First-principles data

When an In atom (bonded to 5 O; to 6 O without the defect; 2.48 Å from the defect) at an O vacancy holding two H (charge 0; as two H on metals; the missing O was bonded to 2 In and 1 Ga; nearest metals Ga at 1.9 Å, In at 2.0 Å, In at 2.5 Å, Zn at 3.1 Å and Ga at 3.4 Å) in melt-quenched amorphous InGaZnO4 (quench rate 3 K/ps) is calculated with r2SCAN (remark: such values missed their lab check, which had only other elements; a learned potential made the glass; the sign means little, as η is near 1), the quadrupole coupling C_Q of ¹¹⁵In is -302 MHz and the field-gradient asymmetry η is 0.98.